DFT results

compound  space group  case  functional  result
ZrI$_2$Cl  Amm2, #38  -  r2SCAN+D3(BJ)  a-axis lattice constant 6.424 Å; b-axis lattice constant 12.33 Å; lattice parameter c 7.319 Å
HfZr$_2$S$_4$Se$_2$  P$\bar{3}$m1, #164  -  r2SCAN+D3(BJ)  a-axis lattice constant 3.695 Å; lattice parameter c 17.91 Å
Ga$_3$Al$_5$N$_7$As  Cm, #8  -  r2SCAN  a-axis lattice constant 21.78 Å; b-axis lattice constant 3.241 Å; lattice parameter c 5.602 Å
cubic BaZrO$_3$  -  Pd-for-Zr substitution, 1 in 8  HSE06  a-axis lattice constant 4.166 Å; average distance from the impurity site to the 6 nearest atoms 2.034 Å; lattice volume change on a per-atom basis -1.875 %
Ca$_3$Cu$_4$Ga$_4$  I$\bar{4}$2m, #121  Cd-for-Ga substitution, 1 in 12  r2SCAN  a-axis lattice constant 7.517 Å; lattice parameter c 7.481 Å; average distance from the impurity site to the 4 nearest atoms 2.647 Å; lattice volume change on a per-atom basis 1.235 %
Ti$_3$Mo$_2$Si$_3$  Amm2, #38  Sn-for-Si substitution (site 4 of 4), 8.33% Sn  r2SCAN  a-axis lattice constant 5.053 Å; b-axis lattice constant 12.73 Å; lattice parameter c 7.475 Å; average distance from the impurity site to the 11 nearest atoms 2.798 Å; lattice volume change on a per-atom basis 2.004 %
Mg$_2$BiAsO$_6$  Cmcm, #63  P-for-O substitution (3-fold site), 8.33% P  r2SCAN  a-axis lattice constant 8.186 Å; b-axis lattice constant 12.76 Å; lattice parameter c 5.483 Å; mean shortest interatomic distance from the doping site 2.167 Å; lattice volume change on a per-atom basis 8.820 %
EuMg$_2$H$_6$  P4/mmm, #123  -  PBEsol  a-axis lattice constant 3.670 Å; lattice parameter c 7.973 Å